[TPSS] MgNi2In [P63/mmc]: formation energy = -0.1 eV per atom
[MS-PBEl] tetragonal sodium cadmium titanium oxide (Na2CdTiO4) [#82]: formation energy = -2.0 eV per atom